Within r2SCAN with semicore states, an O atom (bonded to 2 In and 1 Ga at 1.80 to 2.29 Å) in low-density amorphous InGaZnO4 (4.75 g/cm³) (defect-free, quenched sample 6) (remark: such values missed their lab check; a learned potential made the glass) is found to have a NQCC C_Q for ¹⁷O of -5.03 MHz.